DFT results

compound, symmetry, method, volume per atom [Å^3/atom]
LaPt3B, P4mm, r2SCAN+D3(BJ)-ATM, 17
CsPbSb, R3m, DFT (PBEsol), 42
Mg2ZrS2O2, Cm, MACE-MPA-0 (machine-learned potential), 18
BiPTe2I2, Pm, rVV10, 36
La4Pb3SiO4, I4mm, GAM, 25
Cs3KAu2As2, Pm, r2SCAN meta-GGA, 35
Na2YBiO4, P2/m, r2SCAN+D3(BJ), 14
TaWNb2C4, P3m1, PET-OMat-S (machine-learned potential), 11